First-principles data

With r²SCAN + spin-orbit coupling, we obtain for electrons in CsAl(SO4)2 [P-3m1] a Seebeck coefficient α for a doping density of 1e+18/cm³ at 300 K of -408 uV/K, a Seebeck coefficient α for a doping density of 1e+19/cm³ at 300 K of -217 uV/K and a Seebeck coefficient α for a doping density of 1e+20/cm³ at 300 K of -71 uV/K.
Calculations on monoclinic Li7O8RbSi2 [No. 12] with r2SCAN yield a frequency of the most intense Raman mode of 832 cm^-1, an area percentage of the strongest Raman peak of 27, a scattering efficiency per unit path length and solid angle of the strongest Raman peak of 20 ×10⁻⁹ per cm per sr, a summed Raman efficiency ΣS_i (all peaks) of 72 ×10⁻⁹ per cm per sr and an average high-frequency dielectric constant ε_∞ of 2.58.